Computed values

AlCu3 [Pmmn, No. 59] (0.2 at.% Cu excess, a < b) was studied in PBEsol + transition-state theory with r²SCAN vibrations (remark: the same calculation in r2SCAN missed its lab check on diffusion in compounds; leaves out a mechanism that could be faster; a lower path may exist), where its Arrhenius activation energy at 300 °C of the net-transport (not tracer) diffusivity of Cu (along a) equals 2.02 eV, its log10 of the net-transport (not tracer) diffusivity of Cu in cm²/s at 100 °C (along a) equals -28.2, its log10 of the net-transport (not tracer) diffusivity of Cu in cm²/s at 300 °C (along a) equals -18.7 and its log10 of the net-transport (not tracer) diffusivity of Cu in cm²/s at 400 °C (along a) equals -16.0.